First-principles data

Within HSEsol+SOC, SiGe (Pmma, No. 51) is found to have a computed smallest direct gap of 0.973 eV. AgGaTe2 (P2_1/c, No. 14) was studied in HSE, where its lattice constant a equals 8.394 Å, its lattice constant b equals 8.427 Å, its lattice constant c equals 7.573 Å, its density equals 5.889 g/cm³, its mean distance to the nearest neighbour equals 2.678 Å and its β of the conventional cell equals 114.3 °. Measurements on AgGaTe2 (chalcopyrite, I-42d) find a density of 6.05 g/cm³ (X-ray). the (010) CoMnS3 surface (P2_1/m, No. 11) (11.4 Å thick film) was studied in GGA-PBEsol (remark: doubtful), where its density of states within about 0.2 eV of the Fermi level equals 0.617 states/eV per atom, its spin polarisation near the Fermi level equals -17.09 % and its largest spin moment on one atom equals 2.340 μB. Zr4SiC2P (P-6m2, No. 187) was studied in HSE, where its density of states within about 0.2 eV of the Fermi level equals 0.278 states/eV per atom. Within EAM (force field), TiTa5W6 (Immm) (remark: without LO-TO splitting) is found to have a highest zone-center phonon frequency of 257 cm-1. Within r²SCAN, the (10-11) MgCu6Zn6 surface (P6/mmm, No. 191) (11.4 Å thick film) (remark: doubtful) is found to have a density of states within about 0.2 eV of the Fermi level of 0.314 states/eV per atom. Within PBEsol+U, Li-site Mn in tavorite LiNiSO4F (1/4 substitution) (remark: doubtful: the moment doesn't fit the electron count, so bands are partly filled on this k-mesh) is found to have a net spin moment of the cell of 5.067 μB and a largest spin moment on one atom of 4.716 μB. A neutral Cu-site vacancy (next to 8 Al, 5 Cu and 1 Ni) in Ir2Ni3Cu3Al8 (P4mm, No. 99) (32-atom cell, chemical potentials of the pure elements) was studied in r2SCAN+SOC, where its formation energy equals 0.6 eV.